r2SCAN, from the optical spectrum predicts that Nb₂NS₂ in P3̄m1, No. 164 (wavelength: 633, thickness: 10) has a plasma energy of the free electrons of 4.10 eV.
PBEsol, from the optical spectrum predicts that LiMgIn in I4mm, No. 107 (wavelength: 800, thickness: 10) has a plasma energy of the free electrons of 6.35 eV.
PBEsol, from the optical spectrum predicts that Th₃C₂As in P3̄m1, No. 164 (wavelength: 633, thickness: 10) has a plasma energy of the free electrons of 3.00 eV.
r2SCAN, from the optical spectrum predicts that Na₈Ga₂₆N₂₅ in P3m1, No. 156 (wavelength: 633, thickness: 10) has a plasma energy of the free electrons of 2.43 eV.